Computed values

At the DFT (PBEsol) level, AuBiSeTe (R3m) shows a mass density of 8.119 g/cm^3, a mean nearest-neighbour (NN) spacing of 2.769 Å, an a-axis lattice constant of 4.756 Å, a length of lattice vector c of 19.18 Å and an average distance from the Au site to its 4 nearest neighbors of 2.779 Å. At the r2SCAN meta-GGA level, KYCuO3 (Imm2) shows a density of states within about 0.2 eV of the Fermi energy of 0.151 states/eV per atom. According to DFT (PBEsol), ZrTiCN (#160) has a mean atomic volume of 10.9 A^3/atom. According to GFN1-xTB (tight binding), a two-dimensional crystal of W2S3Se (uniaxially strained by -1.5% along a shortest lattice vector) has a harmonic mean of the directional hole effective masses of 0.721 mₑ, an E_strain of 2.471 meV per atom and a uniaxial stress (tension positive) of -1.794 N/m.